Computed values

Within HSE06, orthorhombic BaSrGeO4 (#19) is found to have a calculated band gap of 5.83 eV.
monoclinic La4Si2PO8Cl (#11) was studied in r²SCAN+rVV10, where its density equals 5.25 g/cm³, its energy above competing phases equals 32 meV/atom and its cohesive energy equals 6.70 eV/atom.
HfPt6Sn (P4/mmm) was studied in r²SCAN, where its volume equals 16.2 Å³ per atom.
Within r²SCAN, rhombohedral Ti2MoB4C (#166) is found to have a volume of 8.9 Å³ per atom.
monoclinic WPt3 (#12) was studied in r²SCAN, where its energy of formation equals -0.28 eV per atom.
Sc3Cu2Ga (F-43m) was studied in r²SCAN, where its density equals 5.21 g/cm³, its cohesive energy equals 4.11 eV/atom and its states at Fermi level equals 0.641 per eV per atom.
Within r²SCAN+rVV10, the (021) facet of monoclinic Hg3SeS2 (#9) is found to have a surface energy of 0.46 J/m².
Within r²SCAN, tetragonal MgMo5Zn4Al10 (#87) is found to have a density of 5.80 g/cm³, an energy above competing phases of 30 meV/atom, a cohesive energy of 3.86 eV/atom and a states at Fermi level of 0.07 per eV per atom.